Calculated properties

* gaseous SbCl3(OH2), name: aquatrichloroantimony: binary-encounter-Bethe (BEB) theory on G0W0 levels//ωB97X-D3(BJ) (remark: not checked against measurements) electron-impact total ionization cross section (TICS) at 12 eV 0.381 Å², electron-impact total ionization cross section (TICS) at 15 eV 2.69 Å², electron-impact total ionization cross section (TICS) at 20 eV 6.82 Å², electron-impact total ionization cross section (TICS) at 30 eV 12.3 Å², electron-impact total ionization cross section (TICS) at 50 eV 16.5 Å², electron-impact total ionization cross section (TICS) at 70 eV 17.1 Å²
* gaseous AsHF2, name: difluoroarsine: binary-encounter-Bethe (BEB) theory on G0W0 levels//ωB97X-D3(BJ) (remark: not checked against measurements) electron-impact total ionization cross section (TICS) at 12 eV 0.0544 Å², electron-impact total ionization cross section (TICS) at 15 eV 0.343 Å², electron-impact total ionization cross section (TICS) at 20 eV 1.39 Å², electron-impact total ionization cross section (TICS) at 30 eV 3.29 Å², electron-impact total ionization cross section (TICS) at 50 eV 5.13 Å², electron-impact total ionization cross section (TICS) at 70 eV 5.77 Å²
* gaseous SiF2ClI, name: chlorodifluoroiodosilane: binary-encounter-Bethe (BEB) theory on G0W0 levels//ωB97X-D3(BJ) (remark: not checked against measurements) electron-impact total ionization cross section (TICS) at 12 eV 0.373 Å², electron-impact total ionization cross section (TICS) at 15 eV 1.73 Å², electron-impact total ionization cross section (TICS) at 20 eV 4.38 Å², electron-impact total ionization cross section (TICS) at 30 eV 8.38 Å², electron-impact total ionization cross section (TICS) at 50 eV 11.6 Å², electron-impact total ionization cross section (TICS) at 70 eV 12.3 Å²
* gaseous In(CH2SiMe3)Cl2, name: dichloro(trimethylsilylmethyl)indium: binary-encounter-Bethe (BEB) theory on G0W0 levels//ωB97X-D3(BJ) (remark: not checked against measurements) electron-impact total ionization cross section (TICS) at 12 eV 0.641 Å², electron-impact total ionization cross section (TICS) at 15 eV 3.76 Å², electron-impact total ionization cross section (TICS) at 20 eV 10.2 Å², electron-impact total ionization cross section (TICS) at 30 eV 18.7 Å², electron-impact total ionization cross section (TICS) at 50 eV 25.4 Å², electron-impact total ionization cross section (TICS) at 70 eV 26.5 Å²
* gaseous GaMe2(OH), name: hydroxodimethylgallium: binary-encounter-Bethe (BEB) theory on G0W0 levels//ωB97X-D3(BJ) (remark: not checked against measurements) electron-impact total ionization cross section (TICS) at 12 eV 0.307 Å², electron-impact total ionization cross section (TICS) at 15 eV 1.33 Å², electron-impact total ionization cross section (TICS) at 20 eV 3.91 Å², electron-impact total ionization cross section (TICS) at 30 eV 7.53 Å², electron-impact total ionization cross section (TICS) at 50 eV 10.7 Å², electron-impact total ionization cross section (TICS) at 70 eV 11.5 Å²